trigonal ordered Ga₀.₅Al₁.₅NP (P3m1, trigonal), +4.5% biaxial strain in the (0001) plane / LDA / volume: 15.8 Å³ per atom
orthorhombic CdSrO₂ (Pnma, orthorhombic) / LDA / CBM effective mass: 0.24 m_0
monoclinic Hg₂Zn₃MgS₅Se (Cm, monoclinic) / PBEsol / CBM effective mass: 0.10 m_0
tetragonal BiInNi₂Ti₂ (I4̄2d, tetragonal) / r2SCAN / volume: 17.8 Å³ per atom